orthorhombic CsGdZnTe3 in Cmcm by r²SCAN+rVV10 => antiferromagnetic ordering temperature 3.7 K, molecular-field ordering temperature 9.3 K, θ_CW -9.3 K, spin wave (SW) bandwidth W_SW 0.69 meV, maximum magnon velocity 0.51 km/s
monoclinic La2Mg2In in C2/m by r2SCAN => nearest-neighbour bond length d(Mg–In) 2.88 angstrom, shortest La–La distance 3.19 angstrom
PmBr2Cl in Cmcm by r²SCAN+rVV10 => hole eff. mass (c direction) 0.54 m₀, m_h* along b 3.3 m₀, hole eff. mass (a direction) 4.2 m₀
Li6FeBr6Cl2 in I4/mmm by r²SCAN+U => splitting between the top valence band and the next same-spin band 0.00 eV
rhombohedral Ca4InSn2 in R-3m by r2SCAN (remark: metallic, and in good metals electrons carry most of the heat) => Pugh's ductility index (B/G) 1.59, longitudinal sound velocity 4.04 km/s, shear sound velocity 2.36 km/s, average elastic wave velocity v_m 2.62 km/s, Debye characteristic temperature 248 K, minimum phonon thermal conductivity 0.49 W/mK
Cu3Au-type Mn3Rh by r²SCAN+SOC => magneto-crystalline anisotropy energy density K_MCA 1.42 MJ/m³, magnetic anisotropy ΔE 0.17 meV per magnetic atom, μ₀H_a 4.5 T, hardness parameter κ 1.67, theoretical maximum energy product 128 kJ/m³, spin magnetisation 0.80 T
BaPd4O8 in R-3m by r²SCAN shifted to the HSE06 gap => n(E ⊥ c) at 589 nm 3.02, refractive index for 589 nm light polarised parallel to the c-axis 2.36
tetragonal Fe5Se4 in I4/m by HSE06 => computed bandgap 0.00 eV
cubic Ir2Si in Fm-3m, 193Ir Mössbauer resonance by r2SCAN => Ir isomer shift relative to Ir metal -0.22 mm/s, Mössbauer quadrupole splitting of iridium 0.00 mm/s
TiNbSbO6 in P-1 by r2SCAN => computed min. direct gap 2.59 eV, computed E_gap with SO coupling 2.59 eV
Tl2PbPuS4 in P2/m by r²SCAN+rVV10 => formation enthalpy -1.02 eV atom⁻¹
triclinic Na2Te4O9 in P-1 by HSE06 => computed bandgap 4.25 eV
rhombohedral Sc2Pd4ZnIn in R-3m by r2SCAN => nearest-neighbour bond length d(Pd–Zn) 2.69 angstrom, nearest-neighbour bond length d(Sc–Pd) 2.70 angstrom, nearest-neighbour bond length d(Pd–In) 2.82 angstrom
Li4Y3NpSe8 in R-3m by r2SCAN => in-plane electron effective mass m*_ab 0.48 m₀, electron effective mass along [001] 0.62 m₀
BiTe2 in C2/m by r²SCAN shifted to the HSE06 gap+SOC => index of refraction at 589 nm along a principal axis tilted 5° from a 4.14, refractive index for 589 nm light polarised parallel to the b-axis 3.90, refractive index at 589 nm approximately along c* 4.64
monoclinic PdF2 in P21/c by r²SCAN+rVV10 => Pugh's ductility index (B/G) 2.68, longitudinal sound velocity 3.15 km/s, shear sound velocity 1.57 km/s, average elastic wave velocity v_m 1.77 km/s, Debye characteristic temperature 221 K, minimum phonon thermal conductivity 0.62 W/mK